Task: estimate the transition-state theory on rev-vdW-DF2//r²SCAN+rVV10 result for the reaction [C5H14NSi]* + HfCl4 → Cl* + [C5H14NSi]HfCl3* at a full inhibitor layer of (dimethylamino)trimethylsilane (bound by SiMe3(NMe2) → SiC5H14N* + ½ H2; 1.9 per nm²) on clean Ru(0001) surface (1.57 nm² cell, gas at 10 Pa) (remark: not checked against measurements; the product can fall back, so it assumes a further step that takes 1 s; with estimated vibrations).
Answer: log10(r_net / s⁻¹) per site at 150 °C, competing reactions neglected -16.4, log10(r_net / s⁻¹) per site at 250 °C, competing reactions neglected -15.8 and log10(r_net / s⁻¹) per site at 350 °C, competing reactions neglected -15.4